First-principles data

Si–Si scission by OH⁻(aq) at SiH₂-Si in a Si(100) cluster model (edge site, H-terminated Si10 cage), associative pathway, 3 additional explicit waters, etchant concentration 1 mol/L; ωB97M-V/C-PCM//B3LYP-D4 (remark: this method missed its lab check); Gibbs energy of the product complex relative to the separated reactants (25 °C) -51.9 kJ/mol